Simulation summary

Within optB88-vdW//rev-vdW-DF2, the reaction MoF2* → MoF* + F* on Mo(111) (remark: this method puts whole depositions too far uphill) is found to have a surface reaction energy ΔE, each adsorbate in its own cell of 0.10 eV. the transfer of the trimethylenemethane ligand from adsorbed Ru(tmm)(CO) to the Ru(10-15) surface to leave adsorbed Ru(CO) (tmm: trimethylenemethane) was studied in r²SCAN+rVV10//rev-vdW-DF2 (remark: this method puts whole depositions too far uphill), where its surface reaction energy ΔE, each adsorbate in its own cell equals 0.02 eV.